DFT results

r2SCAN predicts that diffusion of the pair of substitutional Ti and a vacancy on Ni sites along the Σ9 (221)[1-10] symmetric tilt grain boundary in CsCl-type NiAl (remark: not checked against measurements) has a defect segregation energy with respect to bulk NiAl (negative = bound) of -1.31 eV.